Computed values

AlBe4Pt (F-43m, no. 216) by r2SCAN -> room-temperature resistivity 16 μΩ cm